Pd3 Ta1 (space group Pmmn, #59), (100) slab, 9.1 Å film; rMS-RPBEl (remark: doubtful: it includes the strain energy of another functional's geometry); surface formation energy: 1.85 J/m2
Cu1 Ga5 Pd6 (space group P2/m, #10), (001) slab, 6.1 Å film; HSE06 (remark: doubtful: it includes the strain energy of another functional's geometry); surface formation energy: 1.06 J/m2
K1 Na2 O4 V1 (space group I-42m, #121), (100) slab, 5.7 Å film; vdW-DF-cx (remark: doubtful: it includes the strain energy of another functional's geometry); surface formation energy: 0.58 J/m2
AlNbC2 (space group R-3m), (11-20) surface, 7.8 Å film; r²SCAN; surface formation energy: 2.95 J/m2
Ga2 N1 Sc6 (space group Fm-3m, #225), (111) slab, 20.1 Å film; r²SCAN; surface formation energy: 1.36 J/m2
Ag3 Cu1 (space group P63/mmc, #194), (0001) slab, 9.1 Å film; SG4; surface formation energy: 1.08 J/m2
Ba4 Ca5 Sr4 (space group I4/m, #87), (101) slab, 16.5 Å film; r²SCAN; surface formation energy: 0.44 J/m2
Na6 O1 Te2 (space group P-3m1, #164), (10-10) slab, 11.8 Å film; HSE06; surface formation energy: 0.37 J/m2
Cd3HgTe4 (space group P3m1), (11-20) surface, 4.6 Å film; PBEsol; surface formation energy: 0.20 J/m2
Pd2Sn4Sb (space group R-3m), (0001) surface, 9.5 Å film; PBEsol; surface formation energy: 0.71 J/m2
O6 Ta2 Zn1 (space group Imm2, #44), (100) slab, 5.6 Å film; HISS (remark: doubtful: it includes the strain energy of another functional's geometry); surface formation energy: 0.89 J/m2
Al2 Ga1 N3 (space group P31m, #157), (10-10) slab, 4.7 Å film; PBEsol; surface formation energy: 2.25 J/m2
Ca1 Ni2 P4 (space group Fddd, #70), (010) slab, 6.9 Å film; optPBE-vdW (remark: doubtful: it includes the strain energy of another functional's geometry); surface formation energy: 1.07 J/m2
LaAg2SnGe (space group I4mm), (100) surface, 8.8 Å film; PBEsol; surface formation energy: 1.17 J/m2
Ni3AuSn6 (space group R-3m), (11-20) surface, 4.3 Å film; HSE06 (remark: doubtful: it includes the strain energy of another functional's geometry); surface formation energy: 0.81 J/m2
Ga6 Rh1 Sr2 (space group P-3m1, #164), (10-10) slab, 20.8 Å film; PBEsol; surface formation energy: 0.65 J/m2
Ni5 Pd1 (space group P-3m1, #164), (10-10) slab, 6.6 Å film; r2SCAN+rVV10; surface formation energy: 2.45 J/m2
Gd1 Nb1 O4 (space group C2/c, #15), (110) slab, 14.4 Å film; HSEsol (remark: doubtful: it includes the strain energy of another functional's geometry); surface formation energy: 1.19 J/m2
Ag1 Cu5 (space group Amm2, #38), (010) slab, 5.3 Å film; r2SCAN+D3(BJ) (remark: doubtful: it includes the strain energy of another functional's geometry); surface formation energy: 1.98 J/m2
Cl2 H3 Rb5 (space group C2/m, #12), (010) slab, 4.3 Å film; r²SCAN (remark: doubtful: the cells may differ in a second way, such as a distortion that only some of them made, so their differences needn't come from the stated change); surface formation energy: 0.18 J/m2
ZnSb2 (space group P43212), (100) surface, 8.9 Å film; PET-OMat-S+D3(BJ) (machine-learned potential); surface formation energy: 0.56 J/m2
Ce1 Si2 (space group I41/amd, #141), (110) slab, 7.1 Å film; MACE-MPA-0 (machine-learned potential); surface formation energy: 1.05 J/m2
Al1 Ni8 (space group I4/mmm, #139), (001) slab, 7.0 Å film; PET-OMat-S (machine-learned potential); surface formation energy: 2.38 J/m2
Fe4 Pd2 Pt3 (space group C2/m, #12), (100) slab, 8.0 Å film; BEEF-vdW (remark: doubtful: it includes the strain energy of another functional's geometry); surface formation energy: 1.90 J/m2
Ga1 Ir1 Sc1 (space group Pnma, #62), (001) slab, 7.5 Å film; HSE06 (remark: doubtful: it includes the strain energy of another functional's geometry); surface formation energy: 1.99 J/m2
Hf2 Ir3 Y2 (space group R-3m, #166), (10-11) slab, 3.9 Å film; HSE06 (remark: doubtful: it includes the strain energy of another functional's geometry); surface formation energy: 1.87 J/m2
Nb2 Rh3 Zn1 (space group P4/mmm, #123), (110) slab, 6.1 Å film; r²SCAN; surface formation energy: 2.27 J/m2
Ca6 Ga1 Zn5 (space group Cmmm, #65), (010) slab, 15.3 Å film; PET-OMat-S (machine-learned potential); surface formation energy: 0.55 J/m2
Ge3 Se1 Sn2 Te4 (space group Imm2, #44), (100) slab, 4.2 Å film; TM (remark: doubtful: it includes the strain energy of another functional's geometry); surface formation energy: 0.29 J/m2
Co1 P1 Te1 (space group Pca21, #29), (100) slab, 5.8 Å film; mBEEF (remark: doubtful: it includes the strain energy of another functional's geometry); surface formation energy: 0.74 J/m2
Co2 Pd1 Si2 (space group P4/mbm, #127), (100) slab, 9.9 Å film; WC (remark: doubtful: it includes the strain energy of another functional's geometry); surface formation energy: 2.44 J/m2
Cd1 H1 K2 Sb1 (space group P21/m, #11), (100) slab, 14.1 Å film; LAK (remark: doubtful: it includes the strain energy of another functional's geometry); surface formation energy: 0.18 J/m2